RPBE on rescaled r2SCAN geometries gives one additional Br atom incorporated in an amorphous WSi$_{2}$ matrix (single model, ground-state site, neighbours W (2.50 Å), W (2.57 Å), Si (2.77 Å), ZPE not included) (remark: not checked against measurements; the glass itself settled at a site, which makes this unsure; a site's energy may be too low, if the glass itself settled; a most stable site has a host atom moved to another place, and a lower one may have been missed; a learned potential made the glass) a solution energy at the most stable site (per atom, from Br2 gas) of 2.14 eV.

RPBE on rescaled r2SCAN geometries predicts that one additional Br atom incorporated in an amorphous TaN matrix (in one cell, at the most stable site, with nearby atoms Ta 2.63, Ta 2.70, Ta 2.70, N 2.72, N 2.76, N 2.95, N 2.99, Ta 3.12 Å away, without zero-point energy) (remark: not checked against measurements; a site's energy may be too low, if the glass itself settled; a most stable site has a host atom moved to another place, and a lower one may have been missed; a learned potential made the glass) has a solution energy at the most stable site (per atom, from Br2 gas) of 0.07 eV.